{"compound": "tetragonal Zr₄AuGe", "space_group": "P4/mcc", "system": "(101) face, 4.2 Å film", "method": "DFT-r2SCAN", "theoretical band gap [eV]": 0.0}
{"compound": "Ta₂AlC MAX phase", "system": "(10-10) face, 8.0 Å film", "method": "HSEsol+SOC", "density of states N(E) averaged over approximately EF ± 0.2 eV [states/eV per atom]": 0.387}
{"compound": "cubic Sr₂ZrGeO₆", "space_group": "Fm-3m", "method": "DFT-HSE06", "theoretical largest Eg near the Fermi energy [eV]": 5.934, "theoretical HOMO-LUMO energy gap ΔEHL [eV]": 5.934}
{"compound": "orthorhombic Pd₂Al", "space_group": "Pnma", "method": "DFT-r2SCAN", "cell length a [Å]": 5.414, "lattice parameter b [Å]": 4.072, "unit cell dimension c [Å]": 7.804}
{"compound": "Pd₂Au₄In₃", "system": "thin (001)-oriented layer, about 8 Å thick (on the ordered crystal's own axes), with Ag for the outermost In", "method": "DFT-HSE06", "density of states N(E) averaged over approximately EF ± 0.2 eV [states/eV per atom]": 0.305}
{"compound": "orthorhombic Ba₂Sr₂SeTe₃", "space_group": "Cmmm", "method": "PET-OMAD-S (machine-learned potential)", "VRH shear modulus G [GPa]": 19.33, "Hill-averaged Young's modulus [GPa]": 48.91, "maximum phonon frequency at Γ (simulation cell) [1/cm]": 138.1, "mixing enthalpy with respect to Cmmm Ba₄SeTe₃ and Cmmm Sr₄SeTe₃ [meV atom⁻¹]": 16.23, "isotropic Poisson ratio (VRH)": 0.265, "polycrystalline P-wave velocity [km s⁻¹]": 3.458}
{"compound": "hexagonal Hf₂Fe₃Sn", "space_group": "P6₃/mmc", "system": "(10-10) face, 13.1 Å film", "method": "DFT-PBEsol", "γ_surf [J/m²]": 2.7}
{"compound": "Ru3PtPd2Si3", "space_group": "Pm", "method": "rev-vdW-DF2", "density of states N(E) averaged over approximately EF ± 0.4 eV [states/eV per atom]": 0.697}
{"compound": "tetragonal Cd₄MnS₄Se", "space_group": "I-4", "system": "(100) face, 18.3 Å film", "method": "DFT-PBEsol", "magnetic moment per atom [μ_B/atom]": 0.5}
{"compound": "Cu2NiAsS4", "space_group": "I-42m", "method": "vdW-DF-C09", "theoretical band gap [eV]": 0.0}
{"compound": "SrBe2PAs", "space_group": "I4mm", "system": "neutral As vacancy, 25-atom cell, from the pure elements", "method": "MS2", "remark": "doubtful: it includes the strain energy of another functional's geometry", "ΔEf [eV]": 3.1}
{"compound": "tetragonal BeTl₂SiTe₄", "space_group": "I-42m", "method": "DFT (LDA)", "hole effective mass (harmonic mean over directions) [m0]": 0.509}
{"compound": "tetragonal Au₂Cu₂SnSb", "space_group": "I4mm", "system": "neutral gold-site vacancy (V(Au)) (next to 1 Au, 4 Cu, 4 Sb and 1 Sn), 30-atom cell, from the pure elements", "method": "PET-OMAD-S (machine-learned potential)", "ΔEf [eV]": 0.8}
{"compound": "monoclinic La₂PdZn", "space_group": "P2₁/m", "system": "aluminum incorporated on the zinc sublattice (Al(Zn)), 1 in 8", "method": "r2SCAN+SOC", "remark": "doubtful: it includes the strain energy of another functional's geometry", "ΔE_sub [eV]": 0.0}
{"compound": "orthorhombic NbWMo₄", "space_group": "Cmm2", "system": "(100) face, 6.3 Å film", "method": "DFT-HSE06", "theoretical band gap [eV]": 0.0}
{"compound": "Ti3C2N", "space_group": "Immm", "system": "(010) surface, 4.3 Å film", "method": "DFT-PBEsol", "theoretical band gap [eV]": 0.0}